DFT results

- K2ZnSi [Cmcm]: HSE theoretical energy gap 0.76 eV
- Zr3Si4Se [Pmmn]: r²SCAN theoretical energy gap 0.00 eV
- ordered Mg0.5Cd0.5BeTe2 [I-4]: r²SCAN+rVV10 theoretical energy gap 2.45 eV
- Sn3Se2S [Pnma]: DD-r²SCANH with spin-orbit coupling theoretical energy gap 0.99 eV
- Mo3Ga3Ge2As [Fdd2]: r²SCAN+rVV10 theoretical energy gap 0.00 eV
- hexagonal Bi2Ge2Te5: HSE theoretical energy gap 0.91 eV
- MgCd2BeS4 [I-4]: HSE theoretical energy gap 3.37 eV
- Co2Al5 [P6_3/mmc]: r²SCAN theoretical energy gap 0.00 eV
- Y2AuAlO5 [P-6m2]: evGW0 theoretical energy gap 4.64 eV
- SO3 [R-3c]: evGW0 theoretical energy gap 4.17 eV
- Y2HfO5 [C2/c]: HSE theoretical energy gap 5.23 eV
- GdPd15PSe31 [P1]: HSE theoretical energy gap 0.59 eV
- HgHfN2 [R-3m]: DD-r²SCANH with spin-orbit coupling theoretical energy gap 1.45 eV
- Y5SiSe4 [I4/m]: r²SCAN theoretical energy gap 0.00 eV
- WN2 [P6422]: HSE theoretical energy gap 1.62 eV
- Ca7BeNb8F48 [P1]: HSE theoretical energy gap 1.90 eV